r²SCAN predicts that Ti5Rh (space group P4/mmm, #123) has a magnetization M of 0.00 μ_B/atom.
r²SCAN predicts that the Na2Au(1 0 0) surface (space group I4/mcm, #140) has a work function φ of 2.45 eV.
r²SCAN predicts that the (10-1) surface of Fe3Ga3Si2 (space group P-1) (slab: large) has an E_ads(N) from r2SCAN of -0.20 eV, an E_ads(O) from r2SCAN of -0.79 eV and a r2SCAN-calculated ΔΔE_ads(N − O) of 0.592 eV.
r2SCAN+rVV10 gives MgHg3S4 (space group I-42m, #121) a mean atomic volume of 24.8 Å³/atom.
DD-RSH-CAM, as a correction to r2SCAN+rVV10 gives the SnBrF(0 0 1) surface (space group P4/nmm, #129) (remark: the crystal distorts in a learned potential) a depth of the DD-RSH-CAM conduction band minimum below the vacuum level of 4.20 eV and a DD-RSH-CAM ionization potential of the most stable surface of 7.44 eV.
HSE06 gives BiRu2O6 (space group P-31m, #162) a calculated VBM–CBM gap of 0.63 eV.
r²SCAN predicts that MnFeCo2 (space group Fm-3m, #225) (elements: metals) has a ΔE for the lowest-energy site swap of two unlike atoms of 0.00 eV.
r²SCAN predicts that the Ti4ZnGe7(1 1 8) surface (space group I-4m2, #119) has a surface energy per unit area of 1.29 J/m^2.
band alignment in G0W0 (on r2SCAN's bands) predicts that the Ba2BiNbO6(10-11) surface (space group R-3, #148) (remark: about 1.4 eV more on a face of like energy; a learned potential puts a cut that couldn't be used 0.12 J/m² lower) has an ionisation potential of the most stable crystal face from one-shot GW of 4.15 eV and a G0W0 electron affinity of 0.75 eV.
r²SCAN predicts that the Dy4Se3(01-18) surface (space group R-3m, #166) has an Ead (intact H2, r2SCAN) of -0.17 eV.
r2SCAN+U predicts that Ni5GeO4(BO3)2 (space group Pmc21, #26) has a bulk modulus of 185 GPa.
r2SCAN+U gives weberite-type Na2NiCrF7 (remark: the magnetic order is undecided) a maximum local magnetic moment of 2.40 μ_B, a saturation magnetization of 0.09 T and an energetic preference for ferromagnetism over the lowest-lying alternative ordering of -5 meV per magnetic atom.
r²SCAN predicts that CeRhCd2 (space group Cmcm, #63) has a calculated VBM–CBM gap of 0.00 eV.
r²SCAN predicts that RbNa3Li12Ge4O16 (space group I4/m, #87) has an E_form of -2.09 eV atom⁻¹.
r²SCAN gives the SrAlTaO5(1 1 0) surface (space group C2/c, #15) a surface energy per unit area of 1.23 J/m^2.
r²SCAN gives Nb3Si (space group I-4, #82) a shear elastic modulus of 68 GPa and a tensile modulus of 181 GPa.